Computed values

crystal	symmetry	case	method	least plasma energy over polarisations [eV]	ratio of the second-greatest to the greatest of the three principal plasma energies	reflectance at 633 nm [%]	plasmonic quality −ε1/ε2 at 633 nm	lightness L*	redness a*
LaCl	P63/mmc	wavelength: 633, thickness: 10	r2SCAN+rVV10	0.87	1	67	1.23	79	6